DFT results

r2SCAN gives the Zr-Rh-Cu compound ZrRh2Cu (No. 123) a formation energy from the elements of -0.7 eV per atom. r2SCAN gives K2NpPuO6 (Fm-3m) a formation energy from the elements of -2.9 eV per atom. r2SCAN gives copper titanium sulfide (CuTi4S8) (No. 216) a formation energy from the elements of -1.4 eV per atom. r2SCAN predicts that K2Mo2O3(O2)4·4H2O (P-1) has a formation energy from the elements of -1.3 eV per atom. r2SCAN predicts that AgAuSn6 (R-3) has a formation energy from the elements of 0.1 eV per atom. r2SCAN gives U2Mo3Ge4 (P21/c) a formation energy from the elements of -0.3 eV per atom. r2SCAN predicts that hafnium molybdenum arsenide (HfMoAs4) (No. 8) has a formation energy from the elements of -0.5 eV per atom. r2SCAN+rVV10 gives nickel iridium antimonide (NiIrSb6) (No. 12) a formation energy from the elements of -0.2 eV per atom.